Simulation summary

With DFT (r2SCAN), we obtain for Pt3PdCoNiSi6 [Pm, monoclinic] (remark: doubtful) an energy of mixing from Pt3PdNi2Si6 and Pt3PdCo2Si6 in the Pmm2 structure of -19.87 meV/atom.